Calculated properties

PBE predicts that Cr2 Li4 Sc5 (space group Pbam) has an E_f of 0.3 eV per atom.
PBE+D3(BJ) gives Be1 Br1 Cl1 (space group Ima2) (ε_[001] = -2%, uniaxial) a strain energy E_s of 0.367 meV atom⁻¹ and a uniaxial stress (tension positive) of -0.202 GPa.